| Crystal | Space group | Functional | Modulus of rigidity [GPa] | Young's modulus [GPa] |
|---|---|---|---|---|
| Mg3Ta3Nb3O11 | P3m1 | r2SCAN | 98 | 253 |
| Ba5ZrNb3O13 | I4mm, no. 107 | r2SCAN | 78 | 200 |